Computed values

r2SCAN+rVV10 run on Cu2AuF8 [C2/m] finished: magnetic moment = 0.1 μB per atom